Calculated properties

PET-OMAD-S (machine-learned potential) predicts that K4HI3 (space group Pm-3m) has a shear modulus (Hill average) of 6.78 GPa, a Young's modulus (Hill average) of 17.33 GPa, a highest zone-centre vibration of the computed cell of 212.7 cm⁻¹, a Poisson's ratio (Hill average) of 0.279, a longitudinal speed of sound in a polycrystal of 2.821 km/s and a transverse speed of sound in a polycrystal of 1.562 km/s.
Stillinger-Weber (force field) gives CdZnSSe (space group P3m1) a shear modulus (Hill average) of 35.09 GPa, a Young's modulus (Hill average) of 89.99 GPa, an elastic constant C11 of 115.8 GPa, an elastic constant C12 of 48.40 GPa, an elastic constant C13 of 41.56 GPa and an elastic constant C33 of 125.1 GPa.
GGA-PBEsol gives wurtzite gallium(III) phosphide a shear modulus (Hill average) of 52.03 GPa, a Young's modulus (Hill average) of 129.5 GPa, an elastic constant C11 of 160.6 GPa, an elastic constant C12 of 53.74 GPa and an elastic constant C13 of 36.11 GPa. In experiments on GaP (F-43m), the Young's modulus is 140 GPa. In experiments on GaP (zincblende, F-43m), the shear modulus is 58 GPa (isotropic polycrystal average).
PBEsol+D3 gives GeSSe (space group P3m1) a shear modulus (Hill average) of 21.97 GPa, a Young's modulus (Hill average) of 55.98 GPa, an elastic constant C11 of 131.4 GPa, an elastic constant C12 of 48.52 GPa, an elastic constant C13 of 20.83 GPa and an elastic constant C33 of 31.32 GPa.
PET-OMAD-S (machine-learned potential) gives Cd4SeS3 (space group Cm) a shear modulus (Hill average) of 16.07 GPa, a Young's modulus (Hill average) of 44.13 GPa, a highest zone-centre vibration of the computed cell of 286.9 cm⁻¹, an energy of mixing from CdSe and CdS in the P63mc structure of 4.612 meV/atom, a Poisson's ratio (Hill average) of 0.373 and a longitudinal speed of sound in a polycrystal of 3.956 km/s.
MACE-MPA-0 (machine-learned potential) predicts that HfTiNbN3 (space group I4mm) has a shear modulus (Hill average) of 109.8 GPa, a Young's modulus (Hill average) of 289.9 GPa, an elastic constant C11 of 461.3 GPa, an elastic constant C12 of 255.1 GPa, an elastic constant C13 of 162.1 GPa and an elastic constant C33 of 379.2 GPa.
PET-OMAD-S (machine-learned potential) predicts that pyrite-type FeTe2 (space group Pa-3) has a shear modulus (Hill average) of 78.04 GPa, a Young's modulus (Hill average) of 189.1 GPa, an elastic constant C11 of 228.0 GPa, an elastic constant C12 of 49.80 GPa, an elastic constant C44 of 71.43 GPa and a Poisson's ratio (Hill average) of 0.211.
PET-OMAD-S (machine-learned potential) predicts that zinc tin phosphide (ZnSnP2) (space group I-42d) (with the lattice vectors of ZnSnAs2) has a shear modulus (Hill average) of 33.12 GPa, a Young's modulus (Hill average) of 77.79 GPa, an elastic constant C11 of 70.68 GPa, an elastic constant C12 of 23.65 GPa, an elastic constant C13 of 24.10 GPa and an elastic constant C33 of 73.44 GPa.
GGA-PBEsol gives zinc(II) oxide (ZnO) (space group F-43m) (uniaxial strain ∥ [111]: -1.5%) a shear modulus (Hill average) of 38.18 GPa, a Young's modulus (Hill average) of 105.6 GPa, an energy relative to the unstrained cell of 1.618 meV/atom, a uniaxial stress, positive in tension of -2.378 GPa and a Poisson's ratio (Hill average) of 0.383. In the lab, unstrained ZnO (P63mc) shows a shear modulus of 44.2 GPa and a Poisson's ratio of 0.358 (single crystal). In the lab, unstrained ZnO (hexagonal, P63mc) shows a Young's modulus of 122 GPa (polycrystal, 293 K).
GGA-PBEsol predicts that vacancy-ordered double perovskite rubidium hexachloroplatinate(IV) (space group Fm-3m) (with the lattice vectors of Cs2PtCl6) has a shear modulus (Hill average) of 5.06 GPa, a Young's modulus (Hill average) of 12.21 GPa, an elastic constant C11 of 13.34 GPa, an elastic constant C12 of 3.71 GPa and an elastic constant C44 of 5.23 GPa.
PET-OMAD-S (machine-learned potential) predicts that B1 sodium hydride has a shear modulus (Hill average) of 18.23 GPa, a Young's modulus (Hill average) of 42.99 GPa, an elastic constant C11 of 45.46 GPa, an elastic constant C12 of 10.75 GPa, an elastic constant C44 of 18.84 GPa and a highest zone-centre vibration of the computed cell of 833.9 cm⁻¹.
GGA-PBEsol predicts that GaAlN2 (space group R-3m) (+1.6% uniaxial strain along [0001]) has a shear modulus (Hill average) of 170.9 GPa, a Young's modulus (Hill average) of 412.9 GPa, an elastic constant C11 of 537.1 GPa, an elastic constant C12 of 119.6 GPa and an elastic constant C13 of 58.55 GPa.
GGA-PBEsol predicts that SrGaSiH (space group P3m1) (ε_biax = -1% in the (0001) plane) has a shear modulus (Hill average) of 46.35 GPa, a Young's modulus (Hill average) of 110.3 GPa, an elastic constant C11 of 164.5 GPa, an elastic constant C12 of 42.44 GPa, an elastic constant C13 of 26.26 GPa and an elastic constant C33 of 68.38 GPa.
GGA-PBE gives rocksalt rubidium fluoride a shear modulus (Hill average) of 13.29 GPa, a Young's modulus (Hill average) of 33.89 GPa, an elastic constant C11 of 50.12 GPa, an elastic constant C12 of 12.58 GPa and an elastic constant C44 of 10.52 GPa. When RbF (Fm-3m) is measured, the shear modulus is 12.7 GPa, the Young's modulus is 33.35 GPa (NaCl structure, polycrystal, 298 K, Voigt-Reuss-Hill average of single-crystal constants, from single-crystal elastic constants), the C11 is 55.25 GPa (300 K), the C12 is 14 GPa (NaCl type, single crystal, 298 K) and the C44 is 9.25 GPa (NaCl structure, single crystal, 298 K, adiabatic, ultrasonic).
PET-OMAD-S (machine-learned potential) predicts that NbMo (space group Pm-3m) has a shear modulus (Hill average) of 56.79 GPa, a Young's modulus (Hill average) of 155.7 GPa, a highest zone-centre vibration of the computed cell of 246.8 cm⁻¹, an energy of mixing from Mo and Nb in the Im-3m structure of -108.6 meV/atom, a Poisson's ratio (Hill average) of 0.371 and a longitudinal speed of sound in a polycrystal of 5.365 km/s.
Stillinger-Weber (force field) gives HgZn2SeTe2 (space group I-4m2) a shear modulus (Hill average) of 20.65 GPa, a Young's modulus (Hill average) of 55.18 GPa, an elastic constant C11 of 76.31 GPa, an elastic constant C12 of 39.38 GPa, an elastic constant C13 of 48.34 GPa and an elastic constant C33 of 82.56 GPa.